First-principles data

cubic ScZrRhCu (space group F4̄3m), biaxial ε_∥ = +2.25%, (001) plane / r²SCAN / lowest q = 0 optical phonon frequency ν_opt (minus sign if imaginary) 68.60 cm-1